First-principles data

At the r2SCAN+rVV10 level, a substitutional niobium impurity at the tungsten site (next to 6 Te) in trigonal ordered WS<sub>0.5</sub>Te<sub>1.5</sub> (space group P-3m1) (with 25% niobium) shows an a of 3.460 Å, a lattice constant c of 27.65 Å, an avg. dopant–NN distance (6 neighbors) of 2.775 Å and a relative change in volume per atom of 1.242 %.